[Co(NO3)2(H2O)3](aq), distorted pentagonal bipyramidal, quartet, ligand bound by 4 O; ligand, in any protonation state: nitrate by B3LYP-D4/C-PCM with no outer waters => shortest Co–O(ligand) bond length 2.212 Å, longest bond length from Co to the ligand's O 2.271 Å, shortest cobalt–water bond length 2.122 Å, longest Co–O(H2O) bond 2.134 Å